DFT results

crystal	symmetry	functional	calculated energy band gap [eV]	measured
SnTe	Cmc21	HSE06 hybrid DFT	0.6	SnTe (rock-salt, Fm-3m): band gap 0.3 eV (0 K, direct)
orthorhombic AuAsTe	Pca21, No. 29	HSE06 hybrid DFT	0.8	-